Simulation summary

compound  symmetry  case  method  result
Ta6Nb  -  (100) thin film, about 10 Å thick ({210} on the underlying cubic axes)  mBEEF  density of states within about 0.2 eV of the Fermi level 1.244 states/eV per atom
Au3In2Sb2  P-1  -  DFT-r2SCAN  density of states within about 0.4 eV of the Fermi level 0.359 states/eV per atom
Sc4Pd2AuIn(11-20) surface  No. 166  11.8 Å film  DFT-PBEsol  work function 3.7 eV
Y2Si2O7  P21/m  Ge substituting for Si (site 1 of 2), 1 in 8  DFT-HSE06  lattice constant a 5.068 Å; lattice constant b 8.080 Å; lattice constant c 7.375 Å; mean distance from the doped site to its 4 nearest neighbours 1.740 Å; change in volume per atom 0.904 %